Calculated properties

- interstitial O near the a-SiO2/a-InGaZnO4 interface in structure model 2, depth of 5.2 Å in amorphous InGaZnO4 from interface 2, 1 O neighbor(s) in charge state +2, 1 Si and 2 Zn neighbor(s) in charge state -2: DFT (r2SCAN) (remark: one site in one model; a metastable level in HSE06; the glass itself may hold the carrier; its depth differs with its charge; the same calculation in HSE06 missed its lab check) trap energy E_T − E_V for the -1/-2 transition, with respect to the a-InGaZnO4 valence band 0.61 eV